DFT results

- AlNiPdRh(110) in F-43m, 8.4 Å film: LDA magnetic moment per atom 0.19 Bohr magnetons per atom
- Fe3MnNi(100) in I4mm, 9.7 Å film: r2SCAN mean nearest-neighbor separation 2.430 Å, height difference between the highest and lowest nuclei in the film 8.762 Å, min. internuclear distance 2.329 Å
- Y6As3TeS2 in C2/m, neutral Y vacancy (next to 3 As, 1 S and 2 Te), 36-atom cell, from the pure elements: HSE06 (remark: doubtful: it includes the strain energy of another functional's geometry) ΔE_f 2.29 eV
- CaSiSr(110) in F-43m, 12.9 Å film: MS-PBEl VBM depth below vacuum 3.02 eV
- AuPd3Sn(001) in C2/c, 4.6 Å film: r2SCAN electronic density of states near the Fermi level (within about 0.2 eV) 0.358 states/eV per atom
- CuMnZr2(110) in P4/mmm, 4.5 Å film: TASK electron work function 3.37 eV
- Se3Zr in P21/m, Mo_Zr defect, 1 in 12: HSE06 theoretical energy gap between occupied and unoccupied states 0.000 eV, highest spin magnetic moment among all atomic sites 0.996 Bohr magnetons
- beta-BiNbO4, Sr_Bi defect (6-fold site), 1 in 4: HSE06 unit-cell parameter a 5.568 Å, lattice parameter b 7.779 Å, length of lattice vector c 7.757 Å, average distance from the dopant site to its 6 nearest neighbors 2.587 Å, relative change in volume per atom -0.977 %
- La2Sc2BiSb in I4mm, (100) surface, 6.8 Å film: r2SCAN mean nearest-neighbor separation 3.143 Å, height difference between the highest and lowest nuclei in the film 4.784 Å, min. internuclear distance 3.028 Å
- K2PRb(110) in Fm-3m, 14.0 Å film: MS1 (remark: doubtful: it includes the strain energy of another functional's geometry) surface energy γ 0.29 J/m²
- KBi2NbO6 in C2/c, Rb substituting for K, 1 in 4: HSE06 theoretical widest band gap in the vicinity of the Fermi level 3.178 eV, theoretical energy gap between occupied and unoccupied states 3.178 eV
- La2MgO6V(11-20) in R-3, 11.1 Å film: PBEsol magnetic moment per atom 0.10 Bohr magnetons per atom